First-principles data

Within DFT-r2SCAN, hexagonal LaPd<sub>2</sub>Ga<sub>3</sub> (P6/mmm) is found to have a spread of the superconducting gap over the Fermi surface in r2SCAN, with any correction for spin-orbit coupling of 98 %, a London penetration depth without defects in r2SCAN, with any correction for spin-orbit coupling of 43 nm, a coherence length without defects in r2SCAN, with any correction for spin-orbit coupling of 591 nm, a product of λ and the phonons' mean square energy of 91.5 meV² and a logarithmic mean energy of the phonons that couple in r2SCAN, with any correction for spin-orbit coupling of 11.8 meV.